{"formula": "ScSb3Se4Te2", "sg": "Pm, #6", "xc": "HSE06+D3", "mean bond length at the Te site for 3-fold coordination [angstrom]": 2.928}
{"formula": "NbTi2Te2Se4", "sg": "C2/m, #12", "xc": "r²SCAN+rVV10", "mean bond length at the Te site for 3-fold coordination [angstrom]": 2.776, "mean bond length at the Se site for 3-fold coordination [angstrom]": 2.570}
{"formula": "ordered InTe0.5S0.5", "sg": "Pmn21, #31", "xc": "DFT (PBEsol)", "mean bond length at the Te site for 3-fold coordination [angstrom]": 2.854}
{"formula": "ordered Bi2Te1.5Se0.5S", "sg": "Cm, #8", "xc": "HSE06+D3", "mean bond length at the Te site for 3-fold coordination [angstrom]": 3.012, "mean bond length at the Se site for 3-fold coordination [angstrom]": 2.845}
{"formula": "ZrHfS3Te", "sg": "Cm", "xc": "r²SCAN+D3(BJ)", "mean bond length at the Te site for 3-fold coordination [angstrom]": 2.882}